[DFT (r2SCAN)] NiMnTe (F-43m): net magnetic moment μ = 1.67 μ_B/atom
[r2SCAN+U] CuNi(SO₄)₂ (P2₁/c, monoclinic): net magnetic moment μ = 0.00 μ_B/atom